Computed values

We ran r2SCAN on a Ga atom (bonded to 4 O; 3.65 Å from the defect) at an O vacancy (charge +2; the missing O was bonded to 2 In and 2 Ga; nearest metals In at 2.3 Å, Ga at 2.5 Å, In at 2.6 Å, Ga at 3.0 Å and Ga at 3.3 Å) in low-density amorphous structure of InGaZnO₄ at 5.53 grams per cubic centimetre (remark: not checked against measurements; a learned potential made the glass; without the cell's charged background, about 0.2 eV higher per unit of positive charge; with the core hole its sign may differ) and found that its initial-state Ga 1s binding-energy shift (relative to its element's mean in the defect-free film) is 0.32 eV and its initial-state Ga 1s binding-energy shift (relative to the same atom without the defect) is 0.24 eV.

We ran r2SCAN+rVV10 on one N2 molecule in low-density amorphous SiO₂ (TS geometry at one supercell's bottleneck, centred 2.66 Å from the nearest atom of the empty host, with a closest N–O contact of 2.74 Å) (remark: the glass is a bond-switching model; what the saddle joins is unconfirmed; the barrier is only a lower bound for its path; one of the path's saddles is unconfirmed, so the barrier may be too low) and found that its Bader charge of the molecule is -0.01 e, its bond length in the molecule is 1.115 Å, its largest displacement of an atom of the glass is 0.17 Å and its strain energy of the glass is 0.06 eV.

We ran r2SCAN on the asymmetrical 68° grain boundary (-2 1 1 3)/(-2 1 1 -8) of hcp Ru and found that its excess volume per area is 0.30 Å and its shortest Ru-Ru distance is 2.30 Å.

When polar orthorhombic ZrO₂ whose cation sites are 6.25% Gd and 3.12% Si, with 1.56% of the O sites vacant to compensate (zero pressure, single Zr₂₉Gd₂SiO₆₃ SQS realization, uniform (no nucleation or domain walls) switching via Pbcm with through-plane O displacement past the cations) is calculated with HSE06 on r2SCAN+rVV10 geometries (remark: not checked against measurements), the switching barrier is 152.8 meV per formula unit.

We ran scalar-relativistic r2SCAN on an isolated system of one neutral indium atom and one neutral iodine atom (In → I (at rest), vs. E_lab, classical scattering on the repulsive part of V(r), lowest state found) (remark: not checked against measurements) and found that its nuclear stopping cross section (at 190 eV) is 538 eV Å², its nuclear stopping cross section (at 571 eV) is 1050 eV Å², its nuclear stopping cross section (at 1905 eV) is 1990 eV Å² and its nuclear stopping cross section (at 5714 eV) is 3200 eV Å².

When the reaction Ti(N(CH3)2)3(Cp)* → Ti(cyclo[CCHCHCHCH])(N(CH3)2)3* + H* on N/Ti-terminated TiN(100) is calculated with optB88-vdW//rev-vdW-DF2 (remark: this method puts whole depositions too far uphill), the reaction energy (each species adsorbed separately) is -0.87 eV.

When the reaction GeH4(g) + Cl* → H* + GeH3Cl(g) (exchange with a surface group; the two bonds swap partners) at a surface Si atom on Cl-covered Si(001)-2×1, strained by −1.5% in its plane (2.29 nm² cell) is calculated with r2SCAN+rVV10 (remark: not checked against measurements), the adsorption energy before reaction (negative if bound) is -0.14 eV, the reaction energy (from the separated reactants to the separated products) is 0.24 eV and the reaction energy (from the separated reactants to the adsorbed products, before desorption) is 0.36 eV.

We ran transition-state theory on HSE06-D3(BJ)//r2SCAN+rVV10 on the reaction N-H* + HfI4 → N-HfI3* + HI at a full inhibitor layer of butanal (bound by butanal → C4H8O*; 0.9 per nm²) on a-Si₃N₄ with 4.3 NH₂/nm² and 4.3 NH/nm² (supercell area 1.16 nm², p_gas = 10 Pa) (remark: not checked against measurements; its edge-sharing tetrahedra may be unusually reactive; one patch of a glass that a learned potential made; other bonds change too; the slab has a lower form; with estimated vibrations) and found that its log10 of the reverse rate constant in s⁻¹ (250 °C) is 7.3, its Arrhenius activation energy of desorption of the gaseous product (250 °C) is 0.96 eV and its log10 of the rate constant of desorption of the gaseous product in s⁻¹ (250 °C) is 6.6.